Calculated properties

Calculations on intermetallic ScMg11Hg (C2/m) (element: Sc) with r²SCAN, harmonic yield a 1D u_rms(Sc) at 298 K (r2SCAN) of 0.139 Å.